Computed values

Q: What does DFT-r2SCAN give for the Lu(Ba) defect (site 1 of 2) in orthorhombic TiBaO3 (#20) (1-in-6 replacement) (remark: doubtful: the moment doesn't fit the electron count, so bands are partly filled on this k-mesh)?
A: The net spin moment of the cell is 0.898 μB and the largest spin moment on one atom is 0.183 μB.

Q: What does DFT-r2SCAN give for the S(Cl) defect in a sheet of TlRuOCl4 (1-in-16 replacement)?
A: The substitution energy is 1.36 eV.

Q: What does PET-MAD-S 1.6 (machine-learned potential) give for the (001) monoclinic GaAgCa2N surface (#11) (t_film = 14.7 Å)?
A: The surface energy is 0.56 J/m².

Task: estimate the DFT-PBEsol result for the (001) surface of Na3HoCl6 (P21/c) (10.1 Å film) (remark: doubtful: the cells may be in different spin or electronic states, so their differences needn't come from the stated change).
Answer: surface energy 0.18 J/m²

Q: What does MACE-MPA-0 (machine-learned potential) give for trigonal Ir2LaO6 (#162)?
A: The formation energy is -1.68 eV per atom.

Task: estimate the MS1 result for the (100) tetragonal SnGe4Si surface (#119) (H-terminated 8.2 Å slab).
Answer: electron affinity 3.40 eV

Task: estimate the DFT-HSE06 result for YGaF6 (Fm-3m).
Answer: calculated widest gap near the Fermi level 9.029 eV and calculated gap between filled and empty levels 9.029 eV

Task: estimate the DFT-PBEsol result for a (110) slab of ordered SrMg0.5Zn0.5 (t ≈ 8 Å, outermost Mg atoms replaced with In).
Answer: mean distance to the nearest neighbour 3.324 Å, height between the outermost atoms 5.703 Å and distance from a replaced site to the nearest atom of the rest of the film 3.387 Å